Calculated properties

HSE gives a Ni-on-Ga substitution (Ni<sub>Ga</sub>) in gallium aluminum phosphide GaAl<sub>3</sub>P<sub>4</sub> (space group P-43m) (atomically ordered alloy) (remark: a charge may not be stable; this method missed its lab check) a lowest charge state that is stable of -2 e.

HSE predicts that a Zr-on-In substitution (Zr<sub>In</sub>) in indium aluminum phosphide InAlP<sub>2</sub> (space group P-4m2) (remark: a lower state may be missing; a charge may not be stable; a further charge may be stable; this method missed its lab check) has a lowest charge state that is stable of -1 e.